Within DD-PBE0 on HSE06 geometries, an interstitial iron atom paired with indium at a substitutional site (Fe_i–In_Si) in diamond cubic Si (charge +1, spin 2, about Cs symmetry, nucleus: Si with 4 Si at 2.36 to 2.41 Å and 1 Fe at 2.83 Å, 2.83 Å from the atom with the most spin) is found to have a net spin within the atom's Voronoi cell of 0.015 electrons.